Computed values

Formula	Symmetry	Method	Result
trigonal Sr3S2Se	P-3m1	HSE06 hybrid DFT	formation enthalpy -2.3 eV per atom
tetragonal LuAgF4	P4/mmm	DFT-LDA	electron effective mass m* 0.50 m_0